First-principles data

According to r2SCAN on r2SCAN+rVV10 geometries, a surface Cu atom (bonded to 9 Cu, and to Ti of the adsorbate; 0.2 Å below the adsorbate-free surface's top heavy atom) beside intact adsorbed TiBr4 on clean Cu(111) (θ = 1.14 nm⁻²) has a Q_Bader of Cu (ground state) of -0.35 e and an atoms-in-molecules (AIM) charge on Cu with the core vacancy present and its charge counted of 0.10 e.